Simulation summary

AlBNP [R3m]
functional: PBE+D3(BJ)
formation energy: -0.84 eV per atom

aluminum orthoniobate [P21/c, no. 14]
functional: LAK
remark: doubtful: it includes the strain energy of another functional's geometry
formation energy: -2.81 eV per atom